Computed values

K3NaCr2O8 (P-3m1), Br substituting for O (2-fold site), 4.17% Br
functional: DFT-PBEsol
total spin moment ms of the cell: 1.001 μB
largest local magnetic moment (spin contribution): 0.793 μB

Mg₃Zn₃S₅Se (P3m1), P_S defect (site 4 of 5), 20% P
functional: HSE03
remark: doubtful
total spin moment ms of the cell: 0.000 μB
largest local magnetic moment (spin contribution): 0.000 μB